At the HSE06 level, Cs₂PbF₂Br₄ in I4/mmm shows a calculated minimum direct band gap of 2.304 eV.

At the HSE06 level, Ta2W2Co in I4/mmm (remark: not the ground state) shows a compression modulus of 249 GPa.

At the EAM (force field) level, TiTaNiAl5 in P2 (remark: doubtful: it relaxed to a cell whose proportions differ from the given one's by over 8%) shows a V/N of 16 Å³ per atom.

According to vdW-DF-C09, Sn₅S₆Te₄ in P3m1 has a density of states within about 0.4 eV of the Fermi energy of 0.302 states/eV per atom.

According to r2SCAN, Cd₃HgS₂Se₂ in R3m ((11-20) in-plane biaxial strain of +0.8%) has a calculated band gap of 0.5 eV.

According to HSE06, Zn₄O₃S in I-42m (-1.6% axial strain in the [110] direction) has a V/N of 14 Å³ per atom.

At the OFR2 level, Zr₂Sn in I4/mcm shows a V/N of 22 Å³ per atom.

At the r2SCAN level, TiNi₄ in R-3m shows a compression modulus of 179 GPa.